HSE06 on r2SCAN geometries predicts that an O atom (bonded to 1 In, 1 Ga and 2 Zn at 1.86 to 2.51 Å) in InGaZnO4 quenched into the amorphous state at 3 K ps⁻¹ (defect-free, melt-quenched sample 2) (remark: such values missed their lab check; a learned potential made the glass) has an oxygen-17 quadrupolar coupling C_Q of -2.07 MHz.